monoclinic zirconium dioxide (P21/c, monoclinic), Ir-on-Zr substitution, charge +2, spin 3/2, about C1 symmetry, nucleus: Ir with 6 O at 1.87 to 2.01 Å, part of the defect and with the most spin by HSE (remark: transition-metal guests' couplings missed their lab check; much of the isotropic part may be the PAW potential's error; the PAW potential made test molecules' isotropic parts too large; the orbital term is left out, and may be large; the isotropic part lacks core polarization; in a test radical the isotropic part was over 25% off the all-electron value) → Fermi contact hyperfine coupling of ¹⁹³Ir -71.9 MHz
monoclinic hafnia, interstitial Ir, charge +2, spin 1/2, about Ci symmetry, nucleus: Ir with 4 O at 2.01 to 2.03 Å and 2 Hf at 2.58 Å, part of the defect and with the most spin by PBEsol on HSE06 geometries (remark: transition-metal guests' couplings missed their lab check; much of the isotropic part may be the PAW potential's error; the PAW potential made test molecules' isotropic parts too large; the orbital term is left out, and may be large; the isotropic part lacks core polarization) → Fermi contact hyperfine coupling of ¹⁹³Ir 297 MHz